amorphous indium gallium zinc oxide with an atomic ratio of In:Ga:Zn = 5:1:6, O atom (bonded to 1 In, 1 Ga and 1 Zn; 3.61 Å from the defect) at interstitial H (charge -1; as a hydroxyl; nearest metals Zn at 2.1 Å, In at 2.4 Å, Zn at 2.5 Å, Zn at 2.6 Å and Zn at 2.9 Å); HSE06 on r2SCAN geometries (remark: such values missed their lab check; a learned potential made the glass; the structure isn't a minimum in HSE06; it may ionize in a larger cell; metals trap two of the electrons, and in HSE06 such forms are almost never as stable as charge +1; includes a lasting rearrangement of the glass); quadrupole coupling C_Q of ¹⁷O 5.42 MHz
[CoCl$_{4}$(H$_{2}$O)$_{2}$]⁻ in aqueous solution, octahedral, singlet; B3LYP-D4/C-PCM with no outer waters (remark: a closed shell was kept, though an open one is lower; a structure keeps a stray imaginary mode); O-H bond length of the most positive H 0.973 Å; zero-point energy 147.2 kJ/mol; coordination number of Co 6
reaction Mo(C6H6)2* → Mo(cyclo[CCHCHCHCHCH])(C6H6)* + H* on Mo(110) precovered with 1.1 C6H6 per nm², 1.75 nm² cell; optB88-vdW//rev-vdW-DF2 (remark: the same calculation in rev-vdW-DF2 missed its lab check on clean surfaces' barriers); activation barrier from the adsorbed reactant 0.82 eV; energy of the transition state less that on the clean surface, both relative to the gas 0.38 eV
CH$_{3}$C adsorbed on HfN(100) exposing both Hf and N atoms; rev-vdW-DF2 (remark: the program warned about an electronic state); net Bader charge on the adsorbate -0.59 e; work function change on adsorption (one adsorbate per 1.03 nm²) 0.07 eV; highest harmonic wavenumber of the adsorbate 2979 cm-1
aluminum nitride, P substitutional on N (PN), charge +1, spin 1/2, about C3v symmetry, nucleus: Al with 4 N at 1.90 to 1.91 Å, 3.1 Å from the atom with the most spin; HSE06; quadrupole coupling eQVzz/h of ²⁷Al 1.10 MHz; field-gradient asymmetry η 0.00; net spin on the atom (in its Voronoi cell) 0.002 electrons; net s spin on the atom (in its PAW sphere) 0.001 electrons; net p spin on the atom (in its PAW sphere) -0.002 electrons
tetragonal (P42/nmc) HfO$_{2}$:Sm with Sm at a cation-site fraction of 12.5% and compensating V_O at an O-site fraction of 3.12%, stress-free, one quasi-random Hf28Sm4O62 cell; r2SCAN+rVV10 (remark: not checked against measurements; the tetragonal cell is distorted, and is tetragonal only on average; nearer to cubic than to tetragonal); mean optical permittivity 4.68
reaction of H$_{2}$O with Si(SiH$_{3}$)(OSiH$_{3}$)$_{3}$ in water to give Si(OH)(OSiH$_{3}$)$_{3}$ and SiH$_{4}$, undissociated molecules at 1 mol/L in pure water, no explicit solvent; ωB97M-V/SMD//B3LYP-D4 (remark: checked against only a few measurements); Gibbs energy of reaction at 25 °C -125.1 kJ/mol; electronic energy of reaction -111.5 kJ/mol
single Ti atom adsorbed on suspended single-layer black phosphorus; dielectric-dependent range-separated hybrid r2SCAN (remark: the same atoms are lower as another defect; such values missed their lab check); transition level above valence band (+1/0) 0.95 eV; transition level below conduction band (+1/0) 1.21 eV; transition level relative to the vacuum level (+1/0) -4.81 eV